Simulation summary

compound  space group  method  correction by diffusion Monte Carlo to the cohesive energy [eV per atom]
Rb2B2Se7  C2/c  diffusion Monte Carlo on cohesion (with LDA's fixed nodes, against r2SCAN)  -0.01
Na2MgBr4  Cmmm  diffusion Monte Carlo on cohesion (with LDA's fixed nodes, against r2SCAN)  0.05
pyrite-type MgSe$_{2}$  -  diffusion Monte Carlo on cohesion (with LDA's fixed nodes, against r2SCAN+rVV10)  -0.15
Ca$_{2}$P$_{2}$S$_{6}$  P2$_{1}$/c  diffusion Monte Carlo on cohesion (with LDA's fixed nodes, against r2SCAN+rVV10)  -0.26